Calculated properties

HgK<sub>2</sub>SiTe<sub>4</sub> (space group No. 121), +0.75% uniaxial strain along [001] by DFT (r2SCAN) (remark: doubtful) => hole effective mass m<sub>h</sub>* harmonically averaged over directions 0.779 mₑ
C<sub>6</sub>H<sub>6</sub>B<sub>2</sub>F<sub>2</sub>O<sub>4</sub> (space group No. 2) by DFT-LDA (remark: doubtful) => hole effective mass m<sub>h</sub>* harmonically averaged over directions 4.113 mₑ
C18H4Cl4As4S4 (space group P-1), -3% uniaxial strain along [001] by r2SCAN+D4 (remark: doubtful) => hole effective mass m<sub>h</sub>* harmonically averaged over directions 2.478 mₑ
C<sub>6</sub>H<sub>5</sub>AsO<sub>3</sub> (space group No. 11), at 1 GPa by TPSS (remark: doubtful) => hole effective mass m<sub>h</sub>* harmonically averaged over directions 2.984 mₑ
nitronium nitrate (N2O5) (space group P63/mmc), at 2 GPa by rev-vdW-DF2 (remark: doubtful) => hole effective mass m<sub>h</sub>* harmonically averaged over directions 2.814 mₑ
BiSc<sub>2</sub>LiO<sub>6</sub> (space group No. 146), -2.25% biaxial strain in the (0001) plane by r2SCAN+rVV10+SOC => hole effective mass m<sub>h</sub>* harmonically averaged over directions 1.857 mₑ, strain energy 10.52 meV/atom, average in-plane stress (tensile positive) -6.484 GPa
C<sub>15</sub>H<sub>10</sub>O<sub>2</sub> (space group No. 2), at 4.5 GPa by r2SCAN+D3(BJ) => hole effective mass m<sub>h</sub>* harmonically averaged over directions 1.295 mₑ
C<sub>6</sub>H<sub>8</sub>B<sub>2</sub>O<sub>4</sub> (space group No. 2), +2.4% biaxial strain in the (010) plane, other dimensions held by DFT-LDA (remark: doubtful) => hole effective mass m<sub>h</sub>* harmonically averaged over directions 1.851 mₑ
Sn<sub>2</sub>GaAlBa<sub>2</sub>H<sub>2</sub> (space group No. 156), +1.5% uniaxial strain along [0001] by GLLB-SC => hole effective mass m<sub>h</sub>* harmonically averaged over directions 0.103 mₑ
baddeleyite-type ScOF, +2% biaxial strain in the (001) plane, other dimensions held by DFT (r2SCAN) (remark: doubtful) => hole effective mass m<sub>h</sub>* harmonically averaged over directions 1.601 mₑ, strain energy 9.340 meV/atom
SrHOBr (space group No. 186), on the lattice of SrHOCl by DFT (PBEsol) (remark: doubtful) => hole effective mass m<sub>h</sub>* harmonically averaged over directions 1.320 mₑ
BiNa<sub>6</sub>K<sub>6</sub>As<sub>3</sub> (space group No. 8) by DFT (r2SCAN) (remark: doubtful) => hole effective mass m<sub>h</sub>* harmonically averaged over directions 0.426 mₑ